Compound, Symmetry, System, Theory, E_strain [meV/atom], Average in-plane stress (σxx + σyy)/2 (tensile > 0) [GPa]
ordered Sn0.25Si0.25Ge0.5, I-42d, under biaxial strain of +1.5% in the (001) plane, GFN1-xTB (tight binding), 3.401, 1.416